DFT results

According to PBEsol, the band of the antisymmetric Si-H stretch of SiH3 bonded to Si (2 modes per cell) at the reacting site after the step Si2H6(g) → SiH3* + SiH3* (at the two atoms of one dimer (bare Si and bare Ge)) on otherwise H-covered Si(001)-2×1 (2.4 nm² cell) (remark: not checked against measurements; the product may have lower forms; rough, from few k-points) has an infrared intensity (per cell, summed over both in-plane directions) of 210 km/mol.
According to PBEsol, the band of the rock of CH3 bonded to N (mixed with the bend of OH bonded to Si; umbrella of CH3 bonded to Si; the higher in wavenumber of 2 such; 2 modes per cell) at the reacting site after the step O-H* + SiMe3(NMe2) → O-SiMe2(NMe2)* + CH4 on a-SiO$_{2}$ (4.1 OH/nm²) (simulation cell of 1.5 nm²) (remark: not checked against measurements; one small patch, and a learned potential made the glass; the product may have lower forms) has an infrared intensity (per cell, field normal to the surface) of 95 km/mol.